unsupported (101) nanosheet comprising 6 cationic layers of t-Hf₀.₅Zr₀.₅O₂ (P42/nmc), indexed on a 3.6 × 3.6 × 5.2 Å cell, Hf and Zr in alternate planes, with 2 H2O taken up on each face, doped with 2 Y for Hf and 1 O vacancy per 45 Å² cell, dopants in the second cation layer at the face with the higher vacuum level before doping; LDA on r2SCAN+rVV10 geometries (remark: not checked against measurements; sensitive to the arrangement of H); change on doping in the vacuum-level step (face with the higher vacuum level before doping minus face with the lower vacuum level before doping) 0.42 eV